Computed values

## F on O's site in amorphous Ga-Zn oxide (Ga:Zn = 2:1)
DFT-HSE06 results
remark: a learned potential made the glass; not checked against measurements
standard deviation across sites of the reaction energy ΔE for V_O (q = 0) + ½F2 → filled vacancy (q = +1) at EF = E_CBM: 0.41 eV
standard deviation across sites of the reaction energy ΔE for V_O (q = +2) + ½F2 → filled vacancy (q = +1) at EF = E_CBM: 0.47 eV